Ge dangling bond (backed by three Ge) with added OH near the HfO2/Ge(001) interface, 0.4 Å deep in Ge, interface 1, top HfO2/Ge(001) interface by HISS (remark: one site in one model; the site was built around H, so may be tight; a lower structure may be missing; the passivant also bonds to other atoms; includes a wider rearrangement of the stack; not checked against measurements) -> binding energy (positive if bound) relative to a free OH radical (charge 0 before and after) 3.40 eV, binding energy (positive if bound) relative to a free OH radical (Fermi level at the VBM of Ge) 3.40 eV, binding energy (positive if bound) relative to a free OH radical (Fermi level at mid-gap of Ge) 3.29 eV, binding energy (positive if bound) relative to a free OH radical (Fermi level at the CBM of Ge) 2.82 eV